compound  space group  method  atomic volume [Å³ per atom]
Ba2Ga3Bi2  C2/m  r²SCAN+rVV10  31.1
LiRa2AtO6  Fm-3m  r²SCAN  15.4
In3Bi  Immm  r²SCAN+rVV10  27.6
ZrPd6Ag  P4/mmm  r²SCAN  15.8